Simulation summary

Compound & System & Functional & Remark & Energy relative to the polar Pca21 film [meV per formula unit] \\
\hline
tetragonal (P42/nmc) ZrO2 with Ti on 6.25% of the cation sites & clamped to the polar phase's (111) plane at +2% biaxial strain, in its own lowest orientation, one quasi-random Zr30Ti2O64 cell & DFT (r2SCAN) & the same calculation in r2SCAN+rVV10 missed its lab check & 5.2 \\
HfO2 in the monoclinic P21/c phase & coherent with the (001) plane of the polar phase at +3% biaxial strain, in its own most stable orientation & RPA@r2SCAN on r2SCAN+rVV10 geometries & not checked against measurements & -116.6 \\
monoclinic (P21/c) Hf0.5Zr0.5O2 with Ti on 6.25% of the cation sites & clamped to the polar phase's (111) plane at +3% biaxial strain, in its own lowest orientation, one quasi-random Hf15Zr15Ti2O64 cell & r2SCAN+rVV10 & not checked against measurements & -42.8 \\
Ce-substituted HfO2 (monoclinic, P21/c) with a Ce cation fraction of 6.25% & epitaxially strained to the (001) plane of the polar phase at +2% biaxial strain, in its own lowest-energy orientation, single Hf30Ce2O64 SQS & DFT (r2SCAN) & not checked against measurements & -78.8 \\
Pbca-ZrO2 (antipolar orthorhombic polymorph) & coherent with the (001) plane of the polar phase at -1% biaxial strain, in its own most stable orientation & r2SCAN+rVV10 & not checked against measurements & -19.5 \\
ZrO2 in the antipolar Pbca structure with a cation-site Ge doping level of 6.25% & epitaxially strained to the (001) plane of the polar phase at -2% biaxial strain, in its own lowest-energy orientation, single Zr30Ge2O64 SQS & DFT (PBEsol) & not checked against measurements & -5.8 \\
Hf0.5Zr0.5O2 in the antipolar Pbca structure with a cation-site Si doping level of 6.25% & epitaxially strained to the (111) plane of the polar phase at 0% biaxial strain, in its own lowest-energy orientation, single Hf15Zr15Si2O64 SQS & DFT (r2SCAN) & not checked against measurements & 30.1 \\
Sc-doped antipolar orthorhombic Pbca Hf0.5Zr0.5O2 with 6.25% Sc on the cation sites and 1.56% charge-compensating O vacancies on the O sites & epitaxially strained to the (001) plane of the polar phase at -3% biaxial strain, in its own lowest-energy orientation, single Hf15Zr15Sc2O63 SQS & r2SCAN+rVV10 & not checked against measurements & -88.2 \\
Sc-doped antipolar orthorhombic Pbca ZrO2 with 6.25% Sc on the cation sites and 1.56% charge-compensating O vacancies on the O sites & epitaxially strained to the (111) plane of the polar phase at -1% biaxial strain, in its own lowest-energy orientation, single Zr30Sc2O63 SQS & DFT (r2SCAN) & not checked against measurements & -9.5 \\
Mg-doped antipolar orthorhombic Pbca Hf0.5Zr0.5O2 with 3.12% Mg on the cation sites and 1.56% charge-compensating O vacancies on the O sites & epitaxially strained to the (111) plane of the polar phase at 0% biaxial strain, in its own lowest-energy orientation, single Zr16Hf15MgO63 SQS & DFT-LDA & not checked against measurements & -11.6 \\
monoclinic (P21/c) ZrO2 with Ce on 6.25% of the cation sites & clamped to the polar phase's (001) plane at +1% biaxial strain, in its own lowest orientation, one quasi-random Zr30Ce2O64 cell & DFT (r2SCAN) & not checked against measurements & -32.7 \\
P42/nmc tetragonal ZrO2, Gd on 6.25% of cation sites, compensating O vacancies on 1.56% of O sites & epitaxially strained to the (001) plane of the polar phase at +1% biaxial strain, in its own lowest-energy orientation, single Zr30Gd2O63 SQS & DFT (r2SCAN) & the same calculation in r2SCAN+rVV10 missed its lab check; the tetragonal cell has distorted in this method & 12.8 \\
polar orthorhombic (Pca21) ZrO2 with Ba on 3.12% of the cation sites and compensating vacancies on 1.56% of the O sites & clamped to the polar phase's (001) plane at +2% biaxial strain, in its own lowest orientation, one quasi-random Zr31BaO63 cell & DFT (PBEsol) & not checked against measurements & -14.1 \\
Ba-doped antipolar orthorhombic Pbca HfO2 with 3.12% Ba on the cation sites and 1.56% charge-compensating O vacancies on the O sites & epitaxially strained to the (001) plane of the polar phase at +3% biaxial strain, in its own lowest-energy orientation, single Hf31BaO63 SQS & DFT-LDA & not checked against measurements & -44.0 \\
tetragonal (P42/nmc) Hf0.5Zr0.5O2 with Ce on 6.25% of the cation sites & clamped to the polar phase's (001) plane at -3% biaxial strain, in its own lowest orientation, one quasi-random Hf15Zr15Ce2O64 cell & DFT (r2SCAN) & the same calculation in r2SCAN+rVV10 missed its lab check & 8.8 \\
P42/nmc tetragonal HfO2, Mg on 3.12% of cation sites, compensating O vacancies on 1.56% of O sites & epitaxially strained to the (111) plane of the polar phase at +2% biaxial strain, in its own lowest-energy orientation, single Hf31MgO63 SQS & r2SCAN+rVV10 & this method missed its lab check; the tetragonal cell is distorted, and is tetragonal only on average & 30.1 \\
Ca-doped antipolar orthorhombic Pbca HfO2 with 3.12% Ca on the cation sites and 1.56% charge-compensating O vacancies on the O sites & epitaxially strained to the (001) plane of the polar phase at +3% biaxial strain, in its own lowest-energy orientation, single Hf31CaO63 SQS & DFT (PBEsol) & not checked against measurements & -33.5 \\
antipolar orthorhombic (Pbca) ZrO2 with Y on 6.25% of the cation sites and compensating vacancies on 1.56% of the O sites & clamped to the polar phase's (111) plane at +1% biaxial strain, in its own lowest orientation, one quasi-random Zr30Y2O63 cell & DFT (PBEsol) & not checked against measurements & -5.0 \\
polar orthorhombic (Pca21) HfO2 with Sr on 3.12% of the cation sites and compensating vacancies on 1.56% of the O sites & clamped to the polar phase's (111) plane at +1% biaxial strain, in its own lowest orientation, one quasi-random Hf31SrO63 cell & HSE06 on r2SCAN+rVV10 geometries & not checked against measurements & 0.0 \\
lanthanum-doped Hf0.5Zr0.5O2 in the polar Pca2_1 phase, La on 6.25% of cation sites with compensating V_O on 1.56% of O sites & epitaxially strained to the (001) plane of the polar phase at -1% biaxial strain, in its own lowest-energy orientation, single Hf15Zr15La2O63 SQS & DFT-LDA & not checked against measurements & 0.0 \\
tetragonal (P42/nmc) HfO2 with Ti on 6.25% of the cation sites & clamped to the polar phase's (111) plane at -1% biaxial strain, in its own lowest orientation, one quasi-random Hf30Ti2O64 cell & r2SCAN+rVV10 & this method missed its lab check; the tetragonal cell is distorted, and is tetragonal only on average & 49.2 \\
t-phase ZrO2 (space group P42/nmc) with 6.25 cation% Si & epitaxially strained to the (111) plane of the polar phase at 0% biaxial strain, in its own lowest-energy orientation, single Zr30Si2O64 SQS & DFT (r2SCAN) & the same calculation in r2SCAN+rVV10 missed its lab check & -29.9 \\
t-phase Hf0.5Zr0.5O2 (space group P42/nmc) with 6.25 cation% Ge & epitaxially strained to the (111) plane of the polar phase at 0% biaxial strain, in its own lowest-energy orientation, single Hf15Zr15Ge2O64 SQS & r2SCAN+rVV10 & this method missed its lab check & 5.1 \\
tetragonal (P42/nmc) Hf0.5Zr0.5O2 with Gd on 6.25% of the cation sites and compensating vacancies on 1.56% of the O sites & clamped to the polar phase's (111) plane at -1% biaxial strain, in its own lowest orientation, one quasi-random Hf15Zr15Gd2O63 cell & HSE06 on r2SCAN+rVV10 geometries & the same calculation in r2SCAN+rVV10 missed its lab check & 11.1 \\
monoclinic (P21/c) ZrO2 with Al on 6.25% of the cation sites and compensating vacancies on 1.56% of the O sites & clamped to the polar phase's (111) plane at +2% biaxial strain, in its own lowest orientation, one quasi-random Zr30Al2O63 cell & DFT (PBEsol) & not checked against measurements; the polar phase is strongly distorted & 3.8 \\
HfO2, polar orthorhombic Pca21 structure, O sublattice 3.12% vacant with no charge compensation & constrained to polar-phase (111) (ε_biaxial = -2%), own most stable orientation, Hf32O62 per cell & r2SCAN+rVV10 & not checked against measurements & -0.3 \\
HfO2 in the antipolar Pbca structure with a cation-site Si doping level of 6.25% & epitaxially strained to the (001) plane of the polar phase at -1% biaxial strain, in its own lowest-energy orientation, single Hf30Si2O64 SQS & DFT (PBEsol) & not checked against measurements & 10.4 \\
sub-stoichiometric tetragonal HfO2 (P42/nmc) with 1.56% uncompensated vacancies on O sites & constrained to polar-phase (001) (ε_biaxial = -2%), own most stable orientation, Hf32O63 per cell & DFT (PBEsol) & the same calculation in r2SCAN+rVV10 missed its lab check & 65.1 \\
polar orthorhombic (Pca21) ZrO2 with Mg on 3.12% of the cation sites and compensating vacancies on 1.56% of the O sites & clamped to the polar phase's (111) plane at 0% biaxial strain, in its own lowest orientation, one quasi-random Zr31MgO63 cell & DFT-LDA & not checked against measurements & 0.0 \\
Y-doped antipolar orthorhombic Pbca Hf0.5Zr0.5O2 with 6.25% Y on the cation sites and 1.56% charge-compensating O vacancies on the O sites & epitaxially strained to the (111) plane of the polar phase at +1% biaxial strain, in its own lowest-energy orientation, single Hf15Zr15Y2O63 SQS & r2SCAN+rVV10 & not checked against measurements & -11.4 \\
antipolar orthorhombic (Pbca) Hf0.5Zr0.5O2 & clamped to the polar phase's (111) plane at -3% biaxial strain, in its own lowest orientation, one quasi-random Hf16Zr16O64 cell & DFT-LDA & not checked against measurements & -24.2 \\
antipolar orthorhombic (Pbca) HfO2 with Al on 6.25% of the cation sites and compensating vacancies on 1.56% of the O sites & clamped to the polar phase's (001) plane at -1% biaxial strain, in its own lowest orientation, one quasi-random Hf30Al2O63 cell & DFT (PBEsol) & not checked against measurements & -6.7 \\